[r²SCAN] In3GaH12 in R-3m: volume = 15.6 Å³/atom
[PET-OMAD-S (machine-learned potential)] AuGaSe2 in P3m1: volume = 24.9 Å³/atom
[r²SCAN] In4Te5S in Cm: volume = 36.0 Å³/atom
[PBE] CuInHfTiO6 in R3: volume = 12.1 Å³/atom